r²SCAN run on low-density amorphous InGaZnO4 (5.53 g/cm³), O atom (bonded to 1 In, 1 Ga and 2 Zn; 3.20 Å from the defect) at interstitial H (charge +1; as a hydroxyl; nearest metals Ga at 2.4 Å, Ga at 2.6 Å, Zn at 2.6 Å, Zn at 2.9 Å and Ga at 3.0 Å) (remark: such values missed their lab check; a learned potential made the glass) finished: ¹⁷O QCC (C_Q) = 2.54 MHz, EFG asymmetry parameter η = 0.51